{"compound": "Ca4Cu3Zn", "space_group": "Pmm2", "method": "DFT-r2SCAN", "temperature coefficient of resistance (TCR) at 300 K [% per K]": 0.35, "specific electrical resistance at 77 K [μΩ·cm]": 3.2, "resistivity of a 8 nm nanowire along the most favorable of the three axes at 300 K [μΩ·cm]": 19, "current-weighted carrier mean free path ℓ (300 K) [nm]": 9.9, "Drude relaxation time at 300 K [fs]": 15, "electronic thermal conductivity κ_e at 300 K estimated using the Wiedemann-Franz law [W/(m K)]": 43}
{"compound": "hexagonal intermetallic ErPdTl", "space_group": "P-62m", "method": "DFT-r2SCAN", "remark": "without LO-TO splitting", "maximum zone-center phonon frequency (no LO-TO splitting) [1/cm]": 144}
{"compound": "cubic scandium aluminum fluoride (ScAlF6)", "space_group": "Fm-3m", "method": "DFT-r2SCAN", "E_hull [meV atom⁻¹]": 0.0, "cohesive energy (E_coh) [eV per atom]": 5.68, "density ρ [g/cc]": 2.78}
{"compound": "KClO4", "space_group": "Pnma", "method": "DFT-r2SCAN", "per-axis rms displacement of K atoms from equilibrium at 0 K [Å]": 0.068, "per-axis rms displacement of Cl atoms from equilibrium at 0 K [Å]": 0.052, "per-axis rms displacement of O atoms from equilibrium at 0 K [Å]": 0.079}
{"compound": "monoclinic MgMnGe2O6", "space_group": "C2/c", "system": "at a temperature of 300 K", "method": "r2SCAN+U", "third- to second-order force ratio F_3/F_2 in percent at classical thermal displacements": 16, "four-phonon percentage of the total scattering rate of heat-carrying phonons": 4, "percentage contribution of tunneling to thermal conductivity": 6}
{"compound": "dolomite-type SrSn(BO3)2", "space_group": "R-3", "system": "p-type transport", "method": "r2SCAN+SOC", "Seebeck coefficient α for a doping density of 1e+18/cm³ at 600 K [uV/K]": 831, "Seebeck coefficient α for a doping density of 1e+19/cm³ at 600 K [uV/K]": 633, "Seebeck coefficient α for a doping density of 1e+20/cm³ at 600 K [uV/K]": 435, "Seebeck coefficient α for a doping density of 1e+21/cm³ at 600 K [uV/K]": 240}
{"compound": "GeAsSe", "space_group": "C2/m", "system": "electrons", "method": "r2SCAN+SOC", "remark": "The undoped crystal's own electrons and holes change the coefficient by 10 μV/K or more up to 10¹⁸ per cm³ at 600 K and up to 10¹⁹ at 900 K, and the second set's often at heavier doping and lower temperature too. Those values hang on the gap, and on giving electrons and holes the same relaxation time. r2SCAN usually makes a gap too narrow. HSE06 gives these bands a gap of 1.06 eV", "Seebeck coefficient α for a doping density of 1e+18/cm³ at 600 K [uV/K]": -585, "Seebeck coefficient α for a doping density of 1e+19/cm³ at 600 K [uV/K]": -445, "Seebeck coefficient α for a doping density of 1e+20/cm³ at 600 K [uV/K]": -251, "Seebeck coefficient α for a doping density of 1e+21/cm³ at 600 K [uV/K]": -83}
{"compound": "orthorhombic SnGeO4", "space_group": "Cmmm", "system": "p-type transport", "method": "r2SCAN+SOC", "Seebeck coefficient α for a doping density of 1e+18/cm³ at 900 K [uV/K]": 696, "Seebeck coefficient α for a doping density of 1e+19/cm³ at 900 K [uV/K]": 498, "Seebeck coefficient α for a doping density of 1e+20/cm³ at 900 K [uV/K]": 303, "Seebeck coefficient α for a doping density of 1e+21/cm³ at 900 K [uV/K]": 136}
{"compound": "trigonal yttrium magnesium copper phosphide (YMgCuP2)", "space_group": "P3m1", "system": "p-type transport", "method": "r2SCAN+SOC", "remark": "The undoped crystal's own electrons and holes change the coefficient by 10 μV/K or more up to 10¹⁹ per cm³ at 600 K and up to 10¹⁹ at 900 K, and the second set's often at heavier doping and lower temperature too. Those values hang on the gap, and on giving electrons and holes the same relaxation time. r2SCAN usually makes a gap too narrow. HSE06 gives these bands a gap of 0.77 eV", "maximum power factor divided by relaxation time at 300 K [×10¹⁰ W/(m K² s)]": 6.3, "maximum power factor divided by relaxation time at 600 K [×10¹⁰ W/(m K² s)]": 17, "maximum power factor divided by relaxation time at 900 K [×10¹⁰ W/(m K² s)]": 30}
{"compound": "LiGdO2", "space_group": "Pnma", "method": "DFT-r2SCAN", "average self-force constant of Li [N/m]": 79, "average self-force constant of Gd [N/m]": 233, "average self-force constant of O [N/m]": 145}
{"compound": "monoclinic SrFeTeO6", "space_group": "C2", "system": "at a temperature of 600 K", "method": "r2SCAN+U", "third- to second-order force ratio F_3/F_2 in percent at classical thermal displacements": 21, "four-phonon percentage of the total scattering rate of heat-carrying phonons": 9, "percentage contribution of tunneling to thermal conductivity": 11}
{"compound": "Cu3MgFe2O8", "space_group": "R-3m", "system": "at 600 K", "method": "r2SCAN+U", "remark": "metallic, and in good metals electrons carry most of the heat; the lattice part leaves out scattering by electrons, so may be too high", "lattice thermal conductivity (k_L) [W/(m K)]": 4.9, "monoisotopic lattice thermal conductivity [W/(m K)]": 5.0, "lattice contribution to the thermal conductivity with 100 nm grains [W/(m K)]": 4.0, "lattice thermal diffusivity [mm²/s]": 1.3, "heat capacity at constant volume (C_v) [MJ/(m³ K)]": 3.81, "C_v-weighted anharmonic phonon linewidth as % of frequency": 5.3}